Simulation summary

Compound	System	Theory	Remark	Result
atom of iodine bound to the silicon-terminated (111) face of NiSi2 already covered with 7.8 CO units per square nanometer	in-plane cell area 1.15 nm²	rev-vdW-DF2	an adsorbed state may be short-lived; the layer has a lower arrangement that the search missed; the layer is metastable	net Bader charge of the adsorbate -0.41 e; ΔΦ_ads -0.02 eV; highest-frequency harmonic mode of the adsorbate 125 cm⁻¹
H2O adsorbed on the Ir(111) surface with 1.9 preadsorbed EtCp ligands per nm²	in-plane cell area 1.61 nm²	rev-vdW-DF2	-	net Bader charge of the adsorbate -0.06 e; ΔΦ_ads 0.11 eV; highest-frequency harmonic mode of the adsorbate 3702 cm⁻¹
AlI3(ads) on (Al,Ir)-terminated IrAl(110) with F preadsorbed at 9.8 nm⁻²	in-plane cell area 1.02 nm²	rev-vdW-DF2	the surface itself rearranges; the layer rearranges into a higher form than its reference, and a lower one may exist; an adsorbate has partly split; it may split as it lands; a ligand has nearly left the adsorbed molecule; the layer has a lower arrangement that the search missed; the search may have missed a lower arrangement of the layer; may include a further rebuilding of the surface	net Bader charge of the adsorbate 1.56 e; ΔΦ_ads -0.40 eV; highest-frequency harmonic mode of the adsorbate 394 cm⁻¹
PH3 adsorbed on bare zinc-blende ZnS(110)	coverage 0.82 per nm², intact	r²SCAN+rVV10	-	net Bader charge of the adsorbate 0.16 e; adsorption-induced vacuum level shift -0.67 eV
SiH(NMe2)3 adsorbed on Si0.5Ge0.5(100)-(2×1), with one Cl on each dimer atom	associative (non-dissociative) adsorption at 0.82 nm⁻²	r²SCAN+rVV10	the gap nearly closes, so it's sensitive to the cell and method; one random arrangement of the alloy	net Bader charge of the adsorbate 0.03 e; adsorption-induced vacuum level shift 0.06 eV
Ti(cyclo[CCHCHCHCHCH])(C6H6) adsorbed on Si/Ti-terminated C54-TiSi2(131) (axes a < b < c)	-	rev-vdW-DF2	-	net Bader charge of the adsorbate 0.14 e; ΔΦ (after minus before adsorption) at one adsorbate per 1.84 nm² -0.56 eV; highest-frequency harmonic mode of the adsorbate 3130 cm⁻¹
HCOO adsorbed on Mo(110) precovered with 4.5 N(CH3)2 per nm²	1.12 nm² cell	rev-vdW-DF2	the layer rearranges into a higher form than its reference, and a lower one may exist; an adsorbed state may be short-lived	net Bader charge of the adsorbate -1.48 e; ΔΦ_ads 0.05 eV; highest-frequency harmonic mode of the adsorbate 2931 cm⁻¹
pyridine adsorbed on fluorinated bixbyite In2O3(111), with 10.1 F per nm²	coverage 0.56 per nm², intact	r²SCAN+rVV10	one of several forms of this termination	net Bader charge of the adsorbate 0.18 e; adsorption-induced vacuum level shift -0.91 eV
CHC/MoSi2(110) (tetragonal phase, Mo/Si-terminated)	-	rev-vdW-DF2	-	net Bader charge of the adsorbate -1.71 e; ΔΦ (after minus before adsorption) at one adsorbate per 1.25 nm² -0.01 eV; highest-frequency harmonic mode of the adsorbate 2953 cm⁻¹
CCHCCC adsorbed on Al/Ru-terminated RuAl(110)	-	rev-vdW-DF2	-	net Bader charge of the adsorbate -1.85 e; ΔΦ (after minus before adsorption) at one adsorbate per 1.01 nm² -0.20 eV; highest-frequency harmonic mode of the adsorbate 3034 cm⁻¹
SiH4(ads) on (Co,Si)-terminated CoSi(100) with PF3(ads) already present at 4.3 nm⁻²	in-plane cell area 1.17 nm²	rev-vdW-DF2	-	net Bader charge of the adsorbate 0.07 e; ΔΦ_ads -0.07 eV; highest-frequency harmonic mode of the adsorbate 2169 cm⁻¹
Cl2 on fluorinated rutile TiO2(110) (5.2 terminal F and 5.2 bridging F per nm²)	associative (non-dissociative) adsorption at 0.87 nm⁻²	r²SCAN+rVV10	the surface is metastable, as it has a lower form	net Bader charge of the adsorbate 0.03 e; adsorption-induced vacuum level shift -0.05 eV
CH2 adsorbed at Rh(111) with 2.5 nm⁻² of pre-adsorbed Me-amd	1.57 nm² cell, Me-amd: N,N'-dimethylacetamidinate	rev-vdW-DF2	-	net Bader charge of the adsorbate -0.31 e; ΔΦ_ads -0.03 eV; highest-frequency harmonic mode of the adsorbate 2935 cm⁻¹
HNMe2 adsorbed on fluorinated monoclinic ZrO2(001), with 7.5 bridging F per nm²	associative (non-dissociative) adsorption at 0.93 nm⁻²	r²SCAN+rVV10	-	net Bader charge of the adsorbate 0.12 e; adsorption-induced vacuum level shift -0.81 eV
H2(ads) on (Al,Rh)-terminated RhAl(110) with CH3(ads) already present at 8.9 nm⁻²	in-plane cell area 1.01 nm²	rev-vdW-DF2	-	net Bader charge of the adsorbate 0.00 e; ΔΦ_ads 0.00 eV; highest-frequency harmonic mode of the adsorbate 4276 cm⁻¹
Hf(NMe2)4 adsorbed on β-Si3N4(0001) with 6.0 Si-H and 6.0 NH per nm²	coverage 0.67 per nm², intact	r²SCAN+rVV10	-	net Bader charge of the adsorbate 0.02 e; adsorption-induced vacuum level shift 0.02 eV